Simulation summary

Zr5GaCdIn in Ima2; DFT-r2SCAN; mean nearest-neighbour (NN) distance of indium for a coordination number of 10 3.083 Å